Computed values

Within PET-MAD-S 1.6 (machine-learned potential), a substitutional sulfur impurity at the chlorine site (site 3 of 3) in ordered CuCl0.75Br0.25 (P3m1, no. 156) (substituted fraction x = 1/12) is found to have a substitution energy E_sub of 0.26 eV.
I substituting for Te in RhTe2 (Pa-3) (1 in 16) was studied in PET-OMAD-S (machine-learned potential), where its substitution energy E_sub equals 0.56 eV.
A substitutional carbon impurity at the nitrogen site (site 3 of 8) in V3Ga3N8 (Pm, no. 6) (substituted fraction x = 1/16) was studied in PET-OMat-S (machine-learned potential), where its substitution energy E_sub equals 3.08 eV.
Within DFT-PBE, a substitutional aluminum impurity at the silicon site in low quartz (SiO2) (substituted fraction x = 1/9) is found to have a substitution energy E_sub of 2.26 eV.
Within DFT-PBE, a substitutional magnesium impurity at the gold site in AuLiTe (Fddd, no. 70) (substituted fraction x = 1/8) is found to have a substitution energy E_sub of -0.72 eV.
A substitutional selenium impurity at the bromine site in a sheet of ordered HfNI0.5Br0.5 (substituted fraction x = 1/4) was studied in DFT-PBE, where its substitution energy E_sub equals 1.89 eV.
Within PET-OMat-S (machine-learned potential), Nb substituting for Ti in anatase TiO2 (I41/amd) (1 in 10) is found to have a substitution energy E_sub of 1.58 eV.
Within DFT (r2SCAN), a substitutional copper impurity at the nickel site in NiMnF4 (Cmmm, no. 65) (substituted fraction x = 1/4) (remark: doubtful: it includes the strain energy of another functional's geometry) is found to have a substitution energy E_sub of 1.27 eV.
Within vdW-DF-cx, a substitutional antimony impurity at the niobium site in WNbS4 (R3m, no. 160) (substituted fraction x = 1/4) (remark: doubtful: it includes the strain energy of another functional's geometry) is found to have a substitution energy E_sub of 5.21 eV.
V substituting for Mo in WMoSe4 (P-6m2) (under +2.4% of biaxial strain in the (0001) plane, 1 in 4) was studied in DFT (LDA) (remark: doubtful: it includes the strain energy of another functional's geometry), where its substitution energy E_sub equals -0.07 eV.
A substitutional hydrogen impurity at the oxygen site (site 1 of 4) in Sn2ZrBa3O9 (P4/mmm, no. 123) (substituted fraction x = 1/18) was studied in DFT-PBEsol, where its substitution energy E_sub equals 4.05 eV.
W substituting for Nb in Li2NbAsO6 (R3) (1 in 4) was studied in DFT (r2SCAN) (remark: doubtful: it includes the strain energy of another functional's geometry), where its substitution energy E_sub equals 2.18 eV.
Within MACE-MPA-0 (machine-learned potential), a substitutional sulfur impurity at the nitrogen site in ordered Hf1.5Zr0.5CN (I4/mmm, no. 139) (substituted fraction x = 1/8) is found to have a substitution energy E_sub of 1.91 eV.
A substitutional gallium impurity at the silicon site in CoVSi (F-43m, no. 216) (substituted fraction x = 1/8) was studied in PET-OMAD-S (machine-learned potential), where its substitution energy E_sub equals 1.25 eV.
Within LAK, a substitutional indium impurity at the aluminum site (site 1 of 3) in ordered Ga0.5Al0.5N (Cm, no. 8) (substituted fraction x = 1/9) (remark: doubtful: it includes the strain energy of another functional's geometry) is found to have a substitution energy E_sub of 3.42 eV.
Within SevenNet-l3i5 (machine-learned potential), a substitutional nitrogen impurity at the oxygen site (next to 2 Zr) in ZrNbO4 (P-4m2, no. 115) (substituted fraction x = 1/16) is found to have a substitution energy E_sub of 2.75 eV.
A substitutional germanium impurity at the phosphorus site (site 1 of 2) in FeCaP2O7 (P-1, no. 2) (substituted fraction x = 1/8) was studied in DFT (r2SCAN) (remark: doubtful: it includes the strain energy of another functional's geometry), where its substitution energy E_sub equals 2.05 eV.
A substitutional cadmium impurity at the aluminum site (site 3 of 3) in Al3Zr (C2/m, no. 12) (substituted fraction x = 1/24) was studied in DFT (r2SCAN) (remark: doubtful: it includes the strain energy of another functional's geometry), where its substitution energy E_sub equals 0.86 eV.
A substitutional manganese impurity at the titanium site in D019 GaTi3 (P63/mmc, no. 194) (substituted fraction x = 1/18) was studied in DFT (r2SCAN), where its substitution energy E_sub equals 0.33 eV.
Within DFT-PBE, a substitutional gold impurity at the nickel site in half-Heusler NiScSb (substituted fraction x = 1/8) is found to have a substitution energy E_sub of 0.83 eV.
Within PBE+D3(BJ), a substitutional tin impurity at the bismuth site (site 3 of 5) in Bi5SbSe6 (P3m1, no. 156) (substituted fraction x = 1/15) is found to have a substitution energy E_sub of -0.15 eV.
P substituting for S in SbSBr (Pnma) (1 in 8) was studied in PET-OMat-S (machine-learned potential) (remark: doubtful: it includes the strain energy of another functional's geometry), where its substitution energy E_sub equals 1.45 eV.
A substitutional indium impurity at the aluminum site (site 5 of 6) in ordered AlAs0.5P0.5 (P3m1, no. 156) (substituted fraction x = 1/18) was studied in DFT (LDA), where its substitution energy E_sub equals 0.70 eV.
Within DFT-PBE, a substitutional hafnium impurity at the vanadium site (3-fold site) in V5B2Si (Fmmm, no. 69) (substituted fraction x = 1/20) is found to have a substitution energy E_sub of 0.98 eV.
Within DFT (r2SCAN), a substitutional chromium impurity at the molybdenum site (next to 12 Co, 3 Mo and 1 Ta) in ordered Ta0.5Nb0.5MoCo4 (P3m1, no. 156) (substituted fraction x = 1/6) (remark: doubtful: it includes the strain energy of another functional's geometry) is found to have a substitution energy E_sub of 0.32 eV.
Within DFT-PBEsol, a substitutional arsenic impurity at the silicon site in CaF2-type NiSi2 (substituted fraction x = 1/16) is found to have a substitution energy E_sub of 0.85 eV.
A substitutional indium impurity at the tin site in ordered Sn0.5Ge0.5Se2 (I-4, no. 82) (substituted fraction x = 1/5) was studied in PET-OMat-S (machine-learned potential), where its substitution energy E_sub equals 0.05 eV.
Within DFT-PBEsol, Cl substituting for Se in Cd3HgSeTe3 (R3m) (1 in 4) (remark: doubtful: it includes the strain energy of another functional's geometry) is found to have a substitution energy E_sub of 0.30 eV.
Within rev-vdW-DF2, a substitutional gallium impurity at the silicon site (next to 4 Si) in Si3C (P-4m2, no. 115) (doped at 1 in 24, biaxially strained by +1.2% in the (001) plane) is found to have a substitution energy E_sub of 0.74 eV.
Within DFT (r2SCAN), a substitutional germanium impurity at the boron site in Al3BN4 (Cmc21, no. 36) (substituted fraction x = 1/8) is found to have a substitution energy E_sub of 3.52 eV.
Within PBE+D3(BJ), a substitutional aluminum impurity at the gallium site in ordered In0.75Ga0.25Se0.5S0.5 (P3m1, no. 156) (doped at 1 in 4, biaxially strained by -3% in the (0001) plane) is found to have a substitution energy E_sub of -0.22 eV.
Within DFT-PBEsol, a substitutional yttrium impurity at the hafnium site (site 1 of 2) in Ti5NbHf2Si8 (Pmm2, no. 25) (substituted fraction x = 1/4) is found to have a substitution energy E_sub of 0.13 eV.